First-principles data

Crystal & Space group & Case & Functional & Remark & Result & experiment \\
\hline
Ba2C20F3 & Pmmm & - & DFT-r2SCAN & - & bulk modulus K 94 GPa & - \\
rhombohedral tricalcium silicate(10-14) surface & No. 160 & - & DFT-r2SCAN & - & surface energy γ 1.16 J/m2 & - \\
Li3Ba2AgTe4 & Pmc21 & - & DFT-HSE06 & - & computed min. direct gap 2.27 eV; computed fundamental gap including spin–orbit effects 2.03 eV & - \\
ErRh3Ge2(110) surface & No. 74 & - & DFT-r2SCAN & perhaps lowered by a distortion & surface energy γ 1.78 J/m2 & - \\
In3Se4 & R-3m & - & r2SCAN+rVV10 & - & fractional area of the dominant set of symmetry-equivalent faces on the Wulff polyhedron 61 %; degree of elongation of the equilibrium particle shape 1 & - \\
HgBe2Te3 & No. 9 & H interstitial (H_i) & the study of a defect (r2SCAN+rVV10, against HSE06's band edges) & - & formation energy of the defect with the Fermi level at mid-gap, under growth conditions that favour it 1.74 eV & - \\
GaSeBr(0001) surface & No. 160 & - & r2SCAN+rVV10 & - & surface energy γ 0.15 J/m2 & - \\
D03 Ta3W(331) surface & - & - & DFT-r2SCAN & - & vacuum work function 4.32 eV & - \\
Lu4MgAl6O16 & C2/m & - & DFT-r2SCAN & - & bulk modulus K 145 GPa & - \\
Ti4NiCd4 & I4/mmm & - & DFT-r2SCAN & - & maximum local magnetic moment 1.16 μ_B; μ_0M_s 0.48 T; magnitude of the spin polarisation of the Fermi-level density of states 13 %; min(E_non-FM) − E_FM 5 meV per magnetic atom & - \\
PuCl5 & No. 15 & - & r2SCAN+rVV10 & the magnetic order is undecided & net magnetic moment μ 0.50 μB/atom & - \\
CsNb30C15O6 & No. 162 & - & DFT-r2SCAN & - & mass density 7.00 g/cm³; energy above the lowest-energy combination of other phases 15 meV atom⁻¹; cohesive energy of the solid 7.24 eV atom⁻¹; N(E_F) 0.31 per eV per atom & - \\
Sc4Zr3Ta4C8 & No. 12 & - & DFT-r2SCAN & - & bulk modulus K 144 GPa & - \\
MgAlSnN3 & No. 9 & - & DFT-HSE06 & - & volume per atom 12.6 Å^3/atom & - \\
Ba3CoTa2O9 (barium cobalt tantalate) & No. 164 & - & r2SCAN+U & - & volume per atom 13.7 Å^3/atom & - \\
BeAlGeN3 & Cmc21 & - & DFT-HSE06 & - & computed band gap E_g 4.72 eV & - \\
Ca3PtO6(01-12) surface & No. 148 & - & DFT-r2SCAN & - & vacuum work function 4.39 eV & - \\
Y3Co & No. 62 & double counting: fixed, kelvin: 600 & r2SCAN+DMFT at 600 K with a fixed double counting, paramagnetic & - & E_g (DMFT, paramagnetic) 0.0 eV; m*/m_band (DMFT) 1.05; DMFT electronic specific heat coefficient per formula unit 11.1 mJ/(mol K²); largest long-time local moment (z component, paramagnetic DMFT) 0.09 μ_B; highest DMFT-calculated instantaneous local moment along the quantization axis 1.38 μ_B & Y3Co (Pnma): band gap 0 eV (a metal, no gap) \\
TiPt5Hg2 & I4/mmm & - & DFT-r2SCAN & - & volume per atom 16.4 Å^3/atom & - \\
Li3NbO4 (lithium orthoniobate) & No. 31 & - & DFT-r2SCAN & - & mass density 3.31 g/cm³; cohesive energy of the solid 5.42 eV atom⁻¹ & - \\
Ba3In2As4 & C2/c & - & r2SCAN+rVV10 & - & mass density 5.42 g/cm³; energy above the lowest-energy combination of other phases -23 meV atom⁻¹; cohesive energy of the solid 3.77 eV atom⁻¹ & - \\
wurtzite mercury sulfide(11-20) surface & - & - & DFT-r2SCAN & on (11−20), next to Hg and S & r2SCAN H2(g) dissociative chemisorption barrier 1.2 eV; E_TS(H2 dissociation, r²SCAN) 1.20 eV; r²SCAN co-adsorption energy of adjacent H2 fragments 0.46 eV & - \\
Ce2ZrO6 & No. 164 & - & DFT-HSE06 & - & computed min. direct gap 3.42 eV & - \\
Pd4Al3Ge & No. 146 & - & DFT-r2SCAN & - & bulk modulus K 161 GPa & - \\